{"compound": "monoclinic V2TaNb2C5", "space_group": "#12", "method": "SG4", "DOS within ~0.2 eV of E_F [states/eV per atom]": 0.360}
{"compound": "Zr2TiIr2In3", "space_group": "Amm2", "system": "(010) surface, 19.3 Å film", "method": "r²SCAN", "DOS within ~0.2 eV of E_F [states/eV per atom]": 0.517}
{"compound": "orthorhombic VMo3 (010) surface", "space_group": "#71", "system": "thickness t = 4.4 Å", "method": "LDA", "DOS within ~0.2 eV of E_F [states/eV per atom]": 1.338}
{"compound": "trigonal MnSbTe", "space_group": "#156", "system": "2D form, 2-layer slab", "method": "HSE06", "DOS within ~0.2 eV of E_F [states/eV per atom]": 0.354, "spin polarisation of the electronic states near the Fermi level [%]": -7.03, "largest on-site spin moment [Bohr magnetons]": 3.910}
{"compound": "tetragonal V2Pt3Zn (110) surface", "space_group": "#123", "system": "thickness t = 7.7 Å", "method": "r²SCAN", "DOS within ~0.2 eV of E_F [states/eV per atom]": 0.900}
{"compound": "theta-CuGa2 (001) surface", "space_group": "#123", "system": "thickness t = 11.5 Å", "method": "HSE06", "DOS within ~0.2 eV of E_F [states/eV per atom]": 0.328}
{"compound": "tetragonal TiRh2Al3 (110) surface", "space_group": "#123", "system": "thickness t = 8.3 Å", "method": "HSE06", "DOS within ~0.2 eV of E_F [states/eV per atom]": 0.450}
{"compound": "MoMn2Ga", "space_group": "P4/mmm", "system": "(110) surface, 4.2 Å film", "method": "TM", "remark": "doubtful", "DOS within ~0.2 eV of E_F [states/eV per atom]": 0.828, "spin polarisation of the electronic states near the Fermi level [%]": 9.52, "largest on-site spin moment [Bohr magnetons]": 3.254}